DFT results

1. Zr3Ni20P6 (space group Fm-3m): DFT (r2SCAN) volume 12 Å³/atom
2. RbNaSO3 (space group P-3m1, No. 164): r2SCAN+rVV10 formation energy -1.9 eV/atom
3. CaOsSi (space group P4/nmm): DFT (r2SCAN) magnetic moment 0.0 μB/atom
4. K2TlGaTe4 (space group I-42m): DFT (PBEsol) magnetic moment 0.0 μB/atom